Simulation summary

Q: What does DFT (PBEsol) give for GaAl2 in P-3m1 (+2.4% biaxial strain parallel to (0001), zero out-of-plane strain) (remark: without LO-TO splitting)?
A: The top zone-centre optical mode is 258 cm-1.